According to r²SCAN+D3(BJ)-ATM, Ga replacing Pt (GaPt) (site 1 of 2) in TiPt4Se10 (space group P-3m1) (1 out of 12) (remark: doubtful: it includes the strain energy of another functional's geometry) has a substitution energy of -0.14 eV.

According to PET-OMat-S (machine-learned potential), Ta replacing Co (TaCo) in D019 MoCo3 (space group P6_3/mmc) (1 out of 18) has a substitution energy of 1.05 eV.